First-principles data

When YMgGa (P-62m) (cell and coordinates from the r²SCAN meta-GGA) is calculated with LAK + Boltzmann transport with a constant mean free path (remark: not checked against measurements), the transverse orbital magnetoresistance Δρ/ρ (averaged over three axes, with field times mean free path at 100 T nm) is 2.4 %, the transverse orbital magnetoresistance Δρ/ρ (averaged over three axes, with field times mean free path at 1000 T nm) is 110 %, the longitudinal orbital magnetoresistance Δρ/ρ (averaged over three axes, with field times mean free path at 100 T nm) is 0.70 % and the longitudinal orbital magnetoresistance Δρ/ρ (averaged over three axes, with field times mean free path at 1000 T nm) is 13 %.
We ran r2SCAN on HSE06 geometries on the C-Ga pair (C_{O}–Ga_{Si}) in alpha-quartz SiO2 (P3221) (charge 0, spin 1/2, about C1 symmetry, nucleus: O with 2 Si at 1.61 Å, 2.8 Å from the atom with the most spin) and found that its quadrupole coupling eQVzz/h of ¹⁷O is -4.18 MHz and its net spin on the atom (in its Voronoi cell) is 0.015 electrons.
We ran r2SCAN ΔSCF on r2SCAN+rVV10 geometries on a C atom (bonded to H and 2 C; 3.3 Å above the adsorbate-free surface's top heavy atom) of intact adsorbed pyridine on clean (001)-oriented C54 TiSi2 surface (surface coverage 0.64 nm⁻²) (remark: its lab check passed, but had no case like this; the thin slab distorts; the surface is metastable, as it has a lower form) and found that its core-level C 1s binding energy (from the Fermi level, calibrated to one measured line) is 284.35 eV.
We ran r2SCAN+rVV10 on In-doped rocksalt Ga0.75Sc0.25N with 4.17% of the cation sites substituted (relaxed lattice parameters and positions (zero stress), one Ga34Sc12In2N48 SQS, no configurational averaging) (remark: not checked against measurements) and found that its lattice constant a is 4.310 Å.
When a free-standing 0.19 nm thick (100) film of Ir (Fm-3m) (1 atomic layer, 300 K, current along [011]) is calculated with PBEsol on rescaled r2SCAN geometries (remark: not checked against measurements; the relaxation wasn't fully converged; functionals differ widely on its moments), the ballistic conductance per width is 11.0 G₀/nm, the ballistic conductance per cross-sectional area is 4.45 ×10¹⁵ S/m², the ratio to the bulk's ballistic conductance per area is 2.18, the ratio to the bulk's conductivity (at the same constant relaxation time) is 1.83 and the share of the ballistic conductance in the majority spin channel is 45 %.
When Si_Sc in Al3Sc(111) (Al/Sc-terminated, site depth 4.9 Å) is calculated with BEEF-vdW on rescaled rev-vdW-DF2 geometries (remark: the same calculation in rev-vdW-DF2 missed its lab check on pure metals), the substitution energy (Si taken from solid Si, Sc returned to solid Sc) is 3.14 eV.
We ran ωB97M-V//ωB97X-D3(BJ) on the gas-phase dissociation CHFClI → CHFCl + I (remark: not checked against measurements) and found that its bond dissociation energy at 0 K is 2.01 eV.
We ran RPBE on rescaled rev-vdW-DF2 geometries on a layer of atomic H on the Al-terminated RuAl(100) surface (θ_H = 9.8 atoms/nm²) (remark: the same calculation in rev-vdW-DF2 missed its lab check on pure metals) and found that its mean adsorption energy per H atom (H taken from gaseous ½ H2, negative if exothermic) is -0.06 eV.
When dissociative electron ionisation of an isolated SbH2(NCO) molecule into SbH2⁺, neutral NCO and 2 outgoing electrons is calculated with PBE0-D3(BJ)//ωB97X-D3(BJ) (remark: not checked against measurements), the thermochemical threshold energy at 0 K is 11.89 eV.
We ran DFT-r2SCAN on an O atom (bonded to 3 Ga; 3.15 Å from the defect) at an O vacancy (charge 0; the missing O was bonded to 3 Ga; nearest metals Ga at 1.1 Å, Ga at 1.7 Å, Ga at 2.6 Å, Ga at 3.1 Å and Ga at 3.5 Å) in Ga2O3 (amorphous) (remark: not checked against measurements; a learned potential made the glass; with the core hole its sign may differ) and found that its initial-state O 1s binding-energy shift (relative to its element's mean in the defect-free film) is 0.64 eV and its initial-state O 1s binding-energy shift (relative to the same atom without the defect) is -0.11 eV.
When single Sn atom on unsupported 1H-phase MoTe2 monolayer with one substitutional O at an upper-face Te site is calculated with RPBE on r2SCAN+rVV10 geometries (remark: the same calculation in r2SCAN+rVV10 missed its lab check), the binding energy (at its deepest site, against the free atom, positive if bound) is 0.72 eV, the energy relative to the free atom (at the transition state for passing through) is 1.06 eV, the energy relative to an adatom on the pristine sheet (at its deepest site) is -0.02 eV and the energy relative to an adatom on the pristine sheet (at the transition state for passing through) is 1.75 eV.
When the reaction O-ZrCl3* + H2O → O-ZrCl2(OH)* + HCl (co-reactant's ligand exchange; following O-H* + ZrCl4 → O-ZrCl3* + HCl; the grafted Zr is bonded to one O and one OH of the surface) on OH-terminated amorphous InGaZnO4 (6.9 OH/nm²) (1.16 nm² simulation cell) is calculated with ωB97M-V//r2SCAN+rVV10 (remark: r2SCAN+rVV10 missed its lab check on barriers; a higher saddle may lie on the way; one patch of a glass that a learned potential made; other bonds change too; the reference surface relaxed to a lower form), the activation barrier (from the adsorbed state) is 1.04 eV, the transition-state energy (relative to the separated reactants) is 0.20 eV, the reverse barrier (from the adsorbed products) is 0.10 eV and the overall barrier (largest rise from any state to a later one, desorption included) is 1.25 eV.